Computed values

ordered Ta0.25Nb1.75N3 [Pm]
functional: GAM
remark: doubtful: it includes the strain energy of another functional's geometry
alloy formation enthalpy from the Pnma parent compounds Ta2N3 and Nb2N3: -1.033 meV/atom

ordered Ta1.25Nb0.75N3 [Pm]
functional: DFT-HSE06
remark: doubtful: it includes the strain energy of another functional's geometry
alloy formation enthalpy from the Pnma parent compounds Ta2N3 and Nb2N3: -3.481 meV/atom